Calculated properties

Calculations on [Zr(OH)4(H2O)2](aq) + C2H5NO2 ⇌ [Zr(C2H4NO2)(OH)3(H2O)](aq) + 2 H2O (ligand, in any protonation state: glycinate) with r²SCAN-D4/SMD//B3LYP-D4 with no outer waters (remark: not checked against measurements, and ωB97M-V/SMD's mean absolute error on binding constants is 8.1 log units) yield a log_10 K (25 °C) of 5.8. With PBE0-D3(BJ)/SMD//B3LYP-D4 with no outer waters, we obtain for the reaction [TiF(OH)(H2O)4]²⁺ + HF ⇌ [TiF2(H2O)4]²⁺ + H2O in aqueous solution (remark: not checked against measurements, and ωB97M-V/SMD's mean absolute error on binding constants is 8.1 log units) a log_10 K (25 °C) of 1.7. Calculations on the aqueous equilibrium [MoO4]²⁻ + C6H8O7 ⇌ [MoO2(C6H5O7)(OH)]²⁻ + H2O (ligand, in any protonation state: citrate) with PBE0-D3(BJ)/SMD//B3LYP-D4 with 12 explicit outer waters (remark: not checked against measurements, and ωB97M-V/SMD's mean absolute error on binding constants is 1.8 log units) yield a log_10 K (25 °C) of 4.6. With r²SCAN-D4/SMD//B3LYP-D4 with no outer waters, we obtain for ligand exchange between [TeOF4(OH)]⁻ and HF yielding [TeOF5]⁻ and H2O in aqueous solution (remark: not checked against measurements, and ωB97M-V/SMD's mean absolute error on binding constants is 8.1 log units) a log_10 K (25 °C) of 1.8. Calculations on the aqueous equilibrium [Ta(H3SiO4)(OH)4(H2O)] + H4SiO4 ⇌ [Ta(H3SiO4)2(OH)3(H2O)] + H2O (ligand, in any protonation state: silicate) with LC-ωPBE-D3(BJ)/SMD//B3LYP-D4 with no outer waters (remark: not checked against measurements, and ωB97M-V/SMD's mean absolute error on binding constants is 8.1 log units) yield a log_10 K (25 °C) of 2.5. Calculations on the aqueous equilibrium [Hf(OH)2(H2O)6]²⁺ + H2O2 ⇌ [Hf(HO2)(OH)(H2O)5]²⁺ + 2 H2O (ligand, in any protonation state: peroxide) with ωB97M-V/SMD//B3LYP-D4 with no outer waters (remark: not checked against measurements, and ωB97M-V/SMD's mean absolute error on binding constants is 8.1 log units) yield a log_10 K (25 °C) of 3.9 and a standard Gibbs free energy change for the reaction at 25 °C of -22.4 kJ/mol. Calculations on ligand exchange between [NbOF(OH)3(H2O)]⁻ and HF yielding [NbOF2(OH)2(H2O)]⁻ and H2O in aqueous solution with ωB97M-V/SMD//B3LYP-D4 with 12 explicit outer waters plus a DLPNO-CCSD(T) correction found without them (remark: not checked against measurements, and ωB97M-V/SMD's mean absolute error on binding constants is 1.8 log units) yield a log_10 K (25 °C) of 7.8. Calculations on the reaction [VO2Cl(OH)]⁻ + Cl⁻ + H⁺ ⇌ [VO2Cl2]⁻ + H2O in aqueous solution with r²SCAN-D4/SMD//B3LYP-D4 with 12 explicit outer waters (remark: not checked against measurements, and ωB97M-V/SMD's mean absolute error on binding constants is 1.8 log units) yield a log_10 K (25 °C) of -6.5. With PBE0-D3(BJ)/SMD//B3LYP-D4 with no outer waters, we obtain for the reaction [TiO(H2O)5]²⁺ + C3H4O4 ⇌ [TiO(C3H4O4)(H2O)4]²⁺ + H2O in aqueous solution (ligand, in any protonation state: malonate) (remark: not checked against measurements, and ωB97M-V/SMD's mean absolute error on binding constants is 8.1 log units) a log_10 K (25 °C) of -1.7. Calculations on the reaction of [Ti(OH)4(H2O)2] with NO3⁻ and H⁺ in water to give [TiO(NO3)(OH)(H2O)3] and H2O (ligand, in any protonation state: nitrate) with DLPNO-CCSD(T)/CBS//B3LYP-D4 plus ωB97M-V/SMD solvation with no outer waters and a literature proton hydration energy (remark: not checked against measurements, and ωB97M-V/SMD's mean absolute error on binding constants is 8.1 log units) yield a log_10 K (25 °C) of 11.7. With DLPNO-CCSD(T)/CBS//B3LYP-D4 plus ωB97M-V/SMD solvation with no outer waters, we obtain for the reaction of [SiO2(OH)2]²⁻ with C4H6O6 in water to give [Si(C4H3O6)(OH)3]²⁻ and H2O (ligand, in any protonation state: L-tartrate) (remark: not checked against measurements, and ωB97M-V/SMD's mean absolute error on binding constants is 8.1 log units) a log_10 K (25 °C) of 30.2. With LC-ωPBE-D3(BJ)/SMD//B3LYP-D4 with no outer waters, we obtain for the aqueous equilibrium [Sb(OH)3] + C4H6O6 ⇌ [Sb(C4H4O6)(OH)(H2O)] + H2O (ligand, in any protonation state: L-tartrate) (remark: not checked against measurements, and ωB97M-V/SMD's mean absolute error on binding constants is 8.1 log units) a log_10 K (25 °C) of 2.8. With PBE0-D3(BJ)/SMD//B3LYP-D4 with 12 explicit outer waters, we obtain for the aqueous equilibrium [MoO4]²⁻ + HF + H2O ⇌ [MoO3F(OH)(H2O)]²⁻ (remark: not checked against measurements, and ωB97M-V/SMD's mean absolute error on binding constants is 1.8 log units) a log_10 K (25 °C) of -6.8. Calculations on the aqueous equilibrium [TaF(OH)5]⁻ + HF ⇌ [TaF2(OH)4]⁻ + H2O with LC-ωPBE-D3(BJ)/SMD//B3LYP-D4 with no outer waters (remark: not checked against measurements, and ωB97M-V/SMD's mean absolute error on binding constants is 8.1 log units) yield a log_10 K (25 °C) of 10.9. Calculations on complex formation in water (C2H4O2 + [TiO(OH)4]²⁻ → [TiO(C2H3O2)(OH)3(H2O)]²⁻) (ligand, in any protonation state: acetate) with LC-ωPBE-D3(BJ)/SMD//B3LYP-D4 with no outer waters (remark: not checked against measurements, and ωB97M-V/SMD's mean absolute error on binding constants is 8.1 log units) yield a log_10 K (25 °C) of 4.7. Calculations on the reaction [VO(OH)3] + C2H4O2 ⇌ [VO(C2H3O2)(OH)2(H2O)] in aqueous solution (ligand, in any protonation state: acetate) with PBE0-D3(BJ)/SMD//B3LYP-D4 with 12 explicit outer waters (remark: not checked against measurements, and ωB97M-V/SMD's mean absolute error on binding constants is 1.8 log units) yield a log_10 K (25 °C) of -5.2. With PBE0-D3(BJ)/SMD//B3LYP-D4 with no outer waters, we obtain for the aqueous equilibrium [SnF(OH)3(H2O)2] + HF ⇌ [SnF2(OH)2(H2O)2] + H2O (remark: not checked against measurements, and ωB97M-V/SMD's mean absolute error on binding constants is 8.1 log units) a log_10 K (25 °C) of 6.5. With r²SCAN-D4/SMD//B3LYP-D4 with 12 explicit outer waters, we obtain for the aqueous equilibrium [AsCl2(OH)] + Cl⁻ + H⁺ ⇌ [AsCl3(H2O)] (remark: not checked against measurements, and ωB97M-V/SMD's mean absolute error on binding constants is 1.8 log units) a log_10 K (25 °C) of -9.3. With r²SCAN-D4/SMD//B3LYP-D4 with 12 explicit outer waters, we obtain for the reaction [RuO2F2(H2O)2] + HF ⇌ [RuOF3(OH)(H2O)] + H2O in aqueous solution (remark: not checked against measurements, and ωB97M-V/SMD's mean absolute error on binding constants is 1.8 log units; a closed shell was kept, though an open one is lower) a log_10 K (25 °C) of -14.1. Calculations on ligand exchange between [SbF(OH)3]⁻ and HF yielding [SbF2(OH)2]⁻ and H2O in aqueous solution with LC-ωPBE-D3(BJ)/SMD//B3LYP-D4 with no outer waters (remark: not checked against measurements, and ωB97M-V/SMD's mean absolute error on binding constants is 8.1 log units) yield a log_10 K (25 °C) of 10.3. With PBE0-D3(BJ)/SMD//B3LYP-D4 with 12 explicit outer waters, we obtain for the reaction of [SiO2(OH)2]²⁻ with C3H6O3 in water to give [SiO(C3H4O3)(OH)2]²⁻ and H2O (ligand, in any protonation state: L-lactate) (remark: not checked against measurements, and ωB97M-V/SMD's mean absolute error on binding constants is 1.8 log units) a log_10 K (25 °C) of 6.1. Calculations on the aqueous equilibrium [Zr(OH)4(H2O)2] + C10H16N2O8 ⇌ [Zr(C10H12N2O8)(H2O)2] + 4 H2O (ligand, in any protonation state: ethylenediaminetetraacetate) with ωB97M-V/C-PCM//B3LYP-D4 with no outer waters (remark: not checked against measurements, and ωB97M-V/SMD's mean absolute error on binding constants is 8.1 log units) yield a log_10 K (25 °C) of 38.8. Calculations on [Hf(C3H2O4)(OH)2(H2O)3](aq) + C3H4O4 ⇌ [Hf(C3H2O4)2(H2O)3](aq) + 2 H2O (ligand, in any protonation state: malonate) with ωB97M-V/SMD//B3LYP-D4 with no outer waters (remark: not checked against measurements, and ωB97M-V/SMD's mean absolute error on binding constants is 8.1 log units) yield a log_10 K (25 °C) of 7.1 and a standard Gibbs free energy change for the reaction at 25 °C of -40.3 kJ/mol. Calculations on the reaction of [SnCl3(OH)(H2O)2] with H⁺ and Cl⁻ in water to give [SnCl4(H2O)2] and H2O with PBE0-D3(BJ)/SMD//B3LYP-D4 with no outer waters and a literature proton hydration energy (remark: not checked against measurements, and ωB97M-V/SMD's mean absolute error on binding constants is 8.1 log units) yield a log_10 K (25 °C) of 8.5. Calculations on the reaction [Hf(OH)2(H2O)6]²⁺ + NH3 ⇌ [Hf(NH3)(OH)2(H2O)5]²⁺ + H2O in aqueous solution with DLPNO-CCSD(T)/CBS//B3LYP-D4 plus ωB97M-V/SMD solvation with no outer waters (remark: not checked against measurements, and ωB97M-V/SMD's mean absolute error on binding constants is 8.1 log units) yield a log_10 K (25 °C) of 3.0. Calculations on the reaction of [Sn(HO2)2(OH)4]²⁻ with H2O2 in water to give [Sn(HO2)3(OH)3]²⁻ and H2O (ligand, in any protonation state: peroxide) with DLPNO-CCSD(T)/CBS//B3LYP-D4 plus ωB97M-V/SMD solvation with no outer waters (remark: not checked against measurements, and ωB97M-V/SMD's mean absolute error on binding constants is 8.1 log units) yield a log_10 K (25 °C) of 0.5. Calculations on the reaction of [WO2F3(OH)]²⁻ with HF in water to give [WO2F4]²⁻ and H2O with ωB97M-V/SMD//B3LYP-D4 with 12 explicit outer waters plus a DLPNO-CCSD(T) correction found without them (remark: not checked against measurements, and ωB97M-V/SMD's mean absolute error on binding constants is 1.8 log units) yield a log_10 K (25 °C) of 5.3. With PBE0-D3(BJ)/SMD//B3LYP-D4 with 12 explicit outer waters, we obtain for the reaction [As(OH)3] + H3PO4 ⇌ [As(H2PO4)(OH)2] + H2O in aqueous solution (ligand, in any protonation state: phosphate) (remark: not checked against measurements, and ωB97M-V/SMD's mean absolute error on binding constants is 1.8 log units; a structure keeps a stray imaginary mode) a log_10 K (25 °C) of -4.2. Calculations on the reaction [MoO2(OH)2(H2O)] + C2H6O2 ⇌ [MoO2(C2H5O2)(OH)(H2O)] + H2O in aqueous solution (ligand, in any protonation state: ethylene glycol) with ωB97M-V/SMD//B3LYP-D4 with 12 explicit outer waters plus a DLPNO-CCSD(T) correction found without them (remark: not checked against measurements, and ωB97M-V/SMD's mean absolute error on binding constants is 1.8 log units) yield a log_10 K (25 °C) of 7.1. With r²SCAN-D4/SMD//B3LYP-D4 with no outer waters, we obtain for [Hf(OH)2(H2O)6]²⁺ + C2H4O2 = [Hf(C2H3O2)(OH)(H2O)4]²⁺ + 3 H2O (aqueous) (ligand, in any protonation state: acetate) (remark: not checked against measurements, and ωB97M-V/SMD's mean absolute error on binding constants is 8.1 log units) a log_10 K (25 °C) of 5.6. With r²SCAN-D4/SMD//B3LYP-D4 with no outer waters, we obtain for the aqueous equilibrium [Hf(OH)4(H2O)2] + C10H16N2O8 ⇌ [Hf(C10H12N2O8)(H2O)2] + 4 H2O (ligand, in any protonation state: ethylenediaminetetraacetate) (remark: not checked against measurements, and ωB97M-V/SMD's mean absolute error on binding constants is 8.1 log units) a log_10 K (25 °C) of 32.0. With ωB97M-V/SMD//B3LYP-D4 with 12 explicit outer waters plus a DLPNO-CCSD(T) correction found without them, we obtain for ligand exchange between [VO2(OH)2]⁻ and C3H4O4 yielding [VO2(C3H2O4)(H2O)]⁻ and H2O in aqueous solution (ligand, in any protonation state: malonate) (remark: not checked against measurements, and ωB97M-V/SMD's mean absolute error on binding constants is 1.8 log units; a large T1 diagnostic) a log_10 K (25 °C) of 5.0.